Simulation summary

When one V atom on free-standing monolayer 1H-MoSe2 with a vacancy of one Mo and all its six Se neighbours (where it lands, in a periodic sheet of 74 atoms) is calculated with HSE06+rVV10 on r2SCAN+rVV10 geometries, the highest filled level relative to the vacuum (on the atom's side) is -5.54 eV and the lowest empty level relative to the vacuum (on the atom's side) is -4.84 eV.